Simulation summary

Calculations on α-PbO2-type TiO2 with 1 Sc for Ti and 1 Ta for Ti in 8 formula units (lowest arrangement found, stress-free) with DFT-PBEsol (remark: the same calculation in r2SCAN+rVV10 missed its lab check; these methods wrongly put other TiO2 phases below rutile; the α-PbO2-type cell's phonons weren't tested) yield an E_rel (rutile reference) of -27.1 meV per formula unit.

With LAK on r2SCAN geometries, we obtain for a Ga atom (bonded to 4 O; 3.30 Å from the defect) at interstitial H (charge -1; as a hydroxyl; nearest metals Zn at 2.4 Å, In at 2.5 Å, In at 2.6 Å, In at 2.9 Å and In at 3.1 Å) in amorphous In-Ga-Zn oxide (In:Ga:Zn = 5:1:3) (remark: such values missed their lab check; a learned potential made the glass; it may ionize in a larger cell; metals trap two of the electrons, and in HSE06 such forms are almost never as stable as charge +1; includes a lasting rearrangement of the glass; the sign means little, as η is near 1) a C_Q(⁷¹Ga) of 15.5 MHz.

Calculations on a defect pair of Zn-site Cu and O-site N in zinc(II) oxide (charge 0, spin 1, about C1 symmetry, nucleus: Cu with 1 N at 1.82 Å and 3 O at 1.98 to 2.02 Å, part of the defect and with the most spin) with hybrid DFT (HSE06) (remark: not checked against measurements) yield a CQ(⁶³Cu) of -117 MHz and an EFG asymmetry parameter η of 0.07.

Calculations on H2O2 adsorbed on TiN(111) with a full monolayer of NH at the next N lattice sites (adsorbed as the whole molecule, 1.08 per square nanometre) with r2SCAN+rVV10 (remark: an idealized termination; at best metastable, as a reacted form is lower in r2SCAN+rVV10) yield a substrate deformation energy E_def,sub of 0.08 eV, an adsorbate deformation energy of 0.01 eV, an interaction term of the adsorption energy, with adsorbate and surface in their deformed geometries of -0.58 eV, an E_ads,nl (nonlocal dispersion part of the adsorption energy) of -0.14 eV, a change in zero-point vibrational energy on adsorption of 0.04 eV and a maximum harmonic frequency of the adsorbate of 3751 cm⁻¹.